First-principles data

Calculations on a Zn atom (with a share of the trapped electrons; neighbours O at 1.96, 2.01 and 2.12 Å; nearest metal Ga at 2.35 Å; 2.63 Å from the defect) at interstitial H (charge -1; as a hydroxyl; nearest metals Zn at 2.3 Å, Zn at 2.5 Å, Ga at 2.6 Å, Zn at 2.6 Å and Ga at 2.7 Å) in amorphous InGaZnO$_{4}$ (a-InGaZnO$_{4}$) with LAK ΔSCF on r²SCAN geometries (remark: not checked against measurements; a learned potential made the glass; metals trap two of the electrons, and in HSE06 such forms are almost never as stable as charge +1; without the cell's charged background, about 0.2 eV higher per unit of positive charge) yield a Zn 2p core-level binding energy shift relative to the Zn average in the defect-free film of -0.14 eV.